Calculated properties

Task: estimate the DFT-LDA result for CsNbCl6 in R-3 (at 8 GPa).
Answer: atomic volume 21 A^3/atom

Task: estimate the r2SCAN meta-GGA result for Be2Ge2PBi3 in C2.
Answer: atomic volume 25 A^3/atom